Computed values

1. zeta′-Au5Sn, Li(Au) (next to 10 Au and 2 Sn), 1 in 20: SOGGA density of states N(E) averaged over approximately E_F ± 0.4 eV 0.289 states/eV per atom
2. La5P4S (space group C2/m), Se substituting for P (site 1 of 2), 1 in 12: r²SCAN length of lattice vector a 7.390 Å, length of lattice vector b 21.36 Å, lattice constant c 4.269 Å, average distance from the dopant site to its 6 nearest neighbors 3.098 Å, change in average atomic volume 0.140 %
3. PdAg2 (space group Pnma), (001) surface, 4.5 Å film: BEEF-vdW (remark: doubtful) vacuum work function 4.86 eV
4. Ta3Ti2V2C7 (space group R-3m), F(C) (next to 6 Ta), 14.3% F: PBEsol+DMFT maximum dynamically screened moment of a d shell in the paramagnetic state 0.139 Bohr magnetons, largest instantaneous d-electron local moment 1.750 Bohr magnetons